Simulation summary

amorphous 3:2:1 indium-gallium-zinc oxide, In atom (neighbours O at 2.14, 2.15, 2.15, 2.19, 2.25 and 2.27 Å; nearest metal Zn at 2.97 Å; 2.95 Å from the defect) at interstitial H (charge 0; as H on metal; nearest metals Zn at 1.7 Å, Ga at 2.5 Å, In at 2.8 Å, Ga at 2.9 Å and In at 2.9 Å) by LAK on r²SCAN geometries (remark: a learned potential made the glass; the isotropic part lacks core polarization; this form is never the stable one in HSE06) => isotropic hyperfine constant A_iso of ¹¹⁵In -60.6 MHz, principal value of A(¹¹⁵In) with the smallest magnitude -59.3 MHz, intermediate-magnitude principal value of the ¹¹⁵In hyperfine tensor -59.7 MHz, largest-magnitude principal value of the ¹¹⁵In hyperfine tensor -62.9 MHz
Bi-doped m-ZrO₂ (P21/c), 12.5 cat% Bi, with 3.12% compensating O vacancies, stress-free, Zr₂₈Bi₄O₆₂ SQS supercell, one configuration by r²SCAN+rVV10 (remark: not checked against measurements; the monoclinic phase is strongly distorted) => shortest pseudocubic lattice parameter 5.196 Å, intermediate axis length of the pseudocubic unit cell 5.223 Å, max(apc, bpc, cpc) 5.422 Å
gas-phase dissociative ionization e⁻ + Sn(CH2SiMe3)Cl3 → SnCl3⁺ + CH2SiMe3 + 2 e⁻ by PBE0-D3(BJ)//ωB97X-D3(BJ) (remark: not checked against measurements) => 0 K thermochemical limit for the reaction 11.62 eV
Ru [Fm3̄m], Zn_Ru at the (111) intrinsic stacking fault, with respect to the same site in the bulk by r²SCAN (VASP) (remark: not checked against measurements; the reference site may not be converged) => E_site at d = 1.1 Å from the fault center (hexagonal layer) 0.367 eV, E_seg (cubic stacking, 3.2 Å from the fault midplane) 0.077 eV, E_seg (cubic stacking, 5.4 Å from the fault midplane) -0.084 eV, E_seg (cubic stacking, 9.8 Å from the fault midplane) -0.033 eV
non-crystalline SiO₂, one N2 molecule by rev-vdW-DF2 on r²SCAN+rVV10 geometries (remark: not checked against measurements; a learned potential made the glass) => binding energy at the deepest site in the host (free gas as zero, negative if bound, median across 5 cells) -0.24 eV
Mo_Pd defect 2.3 Å below the Pd(111) surface by rev-vdW-DF2 (remark: this method missed its lab check on pure metals) => energy to replace one palladium atom with molybdenum using the elemental solids as reservoirs -1.45 eV, energy change on moving the impurity to this site from an equivalent site 4.5 Å below the surface -0.18 eV
diamond cubic Si [Fd-3m], interstitial F next to interstitial O, in its lowest form at each charge by r2SCAN => relaxation volume in charge state +1 with the Fermi level at the valence band maximum 21.3 Å^3, relaxation volume (charge state +1, electron reservoir at the CBM) 18.5 Å^3, minimum dE_f/dε over defect orientations for biaxial tensile strain in the (001) plane, q = +1, EF at the VBM -167 meV/%, maximum dE_f/dε over defect orientations for biaxial tensile strain in the (001) plane, q = +1, EF at the VBM -155 meV/%, rate of change of the formation energy with uniaxial-stress tensile strain along [110], q = +1, Fermi energy at the valence band edge, lowest value over orientations -141 meV/%, max ∂E_form/∂ε for [110] uniaxial stress, tension positive, maximum taken over orientations, charge state q = +1, εF = VBM -4 meV/%
an O vacancy near the interface of amorphous HfO2 on amorphous InGaZnO4, 2.6 Å into the amorphous InGaZnO4 from interface 2, total charge +1, reaction: H in the O vacancy → the vacancy + H on a nearby anion by r²SCAN + transition-state theory with a kT/h prefactor (remark: one path at one site in one model; not checked against measurements) => lg(kf/s⁻¹), ZPE-corrected, at 125 °C -6.8, lg(kf/s⁻¹), ZPE-corrected, at 400 °C 1.5, log10(k_rev/s⁻¹) with zero-point energy correction at 125 °C -2.5, log10(k_rev/s⁻¹) with zero-point energy correction at 400 °C 4.0
the gas-phase dissociation CF2=C=CF2⁺ → C3F3 + F⁺, parent molecule: tetrafluoroallene by ωB97M-V//ωB97X-D3(BJ) (remark: not checked against measurements) => reaction energy for dissociation at 0 K 12.49 eV
aqueous-phase scission of the silicon–oxygen bond in Si(OH)₃-OSiH₃ (a molecular model for SiO₂) by H₂SO₄, reactants plus 3 explicit H2O, preformed etchant complex conc. 1 M, associative mechanism by ωB97M-V/SMD//B3LYP-D4 (remark: this method missed its lab check; the change with temperature is unreliable) => effective activation Gibbs energy at 80 °C (maximum rise above the lowest preceding minimum, reactants included) 76.9 kJ/mol, decadic logarithm of the Eyring–Polanyi rate per bond in s⁻¹ at 80 °C with the pre-formed etchant complex at 1 mol dm⁻³ 1.5, effective activation Gibbs energy at 160 °C (maximum rise above the lowest preceding minimum, reactants included) 93.0 kJ/mol, decadic logarithm of the Eyring–Polanyi rate per bond in s⁻¹ at 160 °C with the pre-formed etchant complex at 1 mol dm⁻³ 1.7
adsorbate-free W(110), one impact of a neutral 15 eV Ar atom, incident along the normal, aimed at a point 0.1 Å from the middle of the widest gap between the top atoms, on a line that passes 1.57 Å from W at the top and 1.73 Å from W at the top, slab at 0 K by r²SCAN molecular dynamics (remark: one trajectory, not a mean) => maximum argon penetration past the outermost surface atom (negative if short of it) -0.78 Å, minimum projectile–W distance along the trajectory 1.90 Å, largest kinetic energy acquired by a recoiling W atom of the target 2.09 eV
gas-phase reaction Al(CH3CH(CH2)CH3)2(N(CH3)2) → AlH(CH3CH(CH2)CH3)(N(CH3)2) + CH3C(CH2)CH3 by ωB97M-V//PBE0-D3(BJ) (remark: this method missed its lab check on main-group barriers) => activation enthalpy at 298 K (one step) 134.5 kJ/mol
Cl in place of one Ti atom 2.2 Å below the TiN(100) surface, optimized geometry has Cl off its nominal site by r²SCAN+rVV10 on rescaled rev-vdW-DF2 geometries (remark: the same calculation in rev-vdW-DF2 missed its lab check on pure metals; metastable, as the impurity lies over 1 eV lower away from the site) => substitution energy of Cl for Ti (Cl referenced to gas-phase HCl minus ½ H₂, Ti to solid Ti) 9.64 eV
amorphous In-Ga-Zn oxide (In:Ga:Zn = 2:1:3), O atom (bonded to 3 In; to 4 In without the defect; 3.79 Å from the defect) at interstitial H (charge -1; as a hydroxyl; nearest metals Ga at 2.4 Å, Zn at 2.5 Å, Zn at 2.5 Å, In at 2.5 Å and Zn at 2.6 Å) by r2SCAN (remark: not checked against measurements; a learned potential made the glass; it may ionize in a larger cell; metals trap two of the electrons, and in HSE06 such forms are almost never as stable as charge +1; includes a lasting rearrangement of the glass; without the cell's charged background, about 0.2 eV higher per unit of positive charge; with the core hole its sign may differ) => O 1s BE shift (initial state only) vs. mean O BE of the defect-free film -0.21 eV, initial-state ΔBE(O 1s) vs. the same atom without the defect -0.38 eV
Cu [Fm3̄m], isolated [100] nanowire with a diameter of 1.35 nm, made, 45 atoms per unit cell, T = 300 K, transport along the wire axis, projected onto atomic spheres by r2SCAN => proportion of the total ballistic conductance G_bal on atoms with reduced coordination 49.0 %
a-GaZnO (Ga:Zn = 1:2), H atom (of a hydroxyl; nearest O at 0.970 and 2.29 Å; its O has Zn at 2.00 Å (which has 4 O), Zn at 2.06 Å (4 O), Zn at 2.08 Å (4 O)) at interstitial H (charge -1; as a hydroxyl; nearest metals Zn at 2.4 Å, Ga at 2.5 Å, Zn at 2.5 Å, Zn at 2.5 Å and Ga at 3.0 Å) by LAK on r²SCAN geometries (remark: such values missed their lab check, which had only other elements; a learned potential made the glass; metals trap two of the electrons, and in HSE06 such forms are almost never as stable as charge +1) => ²H quadrupole coupling C_Q (eQV_zz/h) 0.287 MHz, ηQ 0.04